Within PET-OMAD-S (machine-learned potential), ScLaAl2Si2 [P-3m1] is found to have a lowest Γ-point phonon frequency excluding acoustic modes (imaginary reported as negative) of 102.0 cm^-1.
Na3TaSe4 [I-42m] (pressurized to 3 GPa) was studied in sX-LDA, where its theoretical E_gap equals 2.60 eV.